Calculated properties

compound  symmetry  system  theory  remark  ionization energy [eV]  expt.
InSbO3(11-20) surface  R3m, no. 160  8.9 Å thick  DFT (PBEsol)  -  6.90  -
Sc2YLaO6(010) surface  Pmn2_1, no. 31  11.5 Å thick  HISS+SOC  -  7.02  -
Mg2SrAs2(10-11) surface  P-3m1, no. 164  10.1 Å thick  BEEF-vdW  -  4.05  -
SnAlBaH  -  film, in (11-20) orientation,, slab thickness of about 11 Å, surface indexed in the ordered cell  HSE06 hybrid DFT  -  4.01  -
lapieite (NiCuSbS3)  -  (001) surface plane, 12.1 Å thick  DFT (PBEsol)  -  5.07  -
PbGe2Br6  -  neutral lead on the germanium site in a sheet, 27-atom host supercell  HSE06 hybrid DFT  -  7.11  -
K2CdGeSe4  I-4  (100) surface, 3.8 Å film  r2SCAN meta-GGA  -  5.40  -
Th2S2SeH2  R-3m, no. 166  freestanding sheet, 3 ML  r²SCAN+rVV10  -  7.44  -
NbAl2KO6(001) surface  C2/c, no. 15  11.3 Å thick  DFT (PBEsol)  -  5.74  -
tin monoxide(010) surface  P2_12_12_1, no. 19  13.6 Å thick  sX-LDA  -  5.20  SnO (P4/nmm): ionisation energy 4.65 eV (film, p-type, measured in air, photoelectron spectroscopy in air)
MnSnS4  -  sheet  N12-SX  -  6.87  -
Bi5SbS4Te5  Cm  sheet, 1 layer  rVV10  -  5.93  -
LiCl2(100) surface  P-1, no. 2  7.0 Å thick  SG4  -  7.16  -
Na2PdCl6  R-3  sheet, 2 layers  TASK  -  8.28  -
ZnKP(11-20) surface  P6_3/mmc, no. 194  4.0 Å thick  HSE06 hybrid DFT  -  3.20  -
beta-platinum dioxide(100) surface  Pnnm, no. 58  13.4 Å thick  HSE06 hybrid DFT  -  7.18  -
triclinic Bi2Rh(110) surface  -  9.7 Å thick  r²SCAN+SOC  -  4.13  -
GaTl2LiF6(11-20) surface  P-3m1, no. 164  11.7 Å thick  r2SCAN meta-GGA  -  7.52  -
ordered HfS0.5Se1.5  P2_1/m, no. 11  freestanding sheet, 2 ML  HSE06+D3(BJ)  -  6.23  -
MgSrH4(010) surface  Cmc2_1, no. 36  19.9 Å thick  DFT-LDA  -  4.89  -
cadmium telluride(001) surface  P4_2/mnm, no. 136  11.5 Å thick  r2SCAN meta-GGA  -  5.49  CdTe (F-43m): ionisation energy 5.78 eV
tin monosulfide  Cmc2_1, no. 36  freestanding sheet, 1L  OFR2  -  4.73  SnS (Pnma): ionisation energy 4.71 eV (single crystal, 300 K, XPS)
InCl3  -  Y substituting for In in a sheet, 1 in 8  HSE06 hybrid DFT  -  9.22  -
HgTlLiTe2(110) surface  C2/m, no. 12  8.6 Å thick  r2SCAN meta-GGA  -  5.10  -
SnCdK2S4(001) surface  I-42m, no. 121  13.4 Å thick  HSE06 hybrid DFT  -  6.41  -
vanadium diselenide  R3m, no. 160  freestanding sheet, 1L  HISS  -  6.66  -
FeLaF6(001) surface  Fm-3m, no. 225  4.3 Å thick  EV93  -  5.74  -
RbICl(100) surface  P-1, no. 2  4.6 Å thick  r2SCAN meta-GGA  -  5.73  -
WMoS2Se2  -  sheet  HSE06 hybrid DFT  doubtful  5.63  -
GaB3N3P(11-20) surface  P3m1, no. 156  7.2 Å thick  r²SCAN+rVV10  -  4.79  -
ordered Ge0.25Si0.75(001) surface  Pmmn, no. 59  H-terminated 21.9 Å slab  EV93  -  4.53  -
CsK2Cl3  Immm  (010) surface, 6.6 Å film  DFT (PBEsol)  -  6.00  -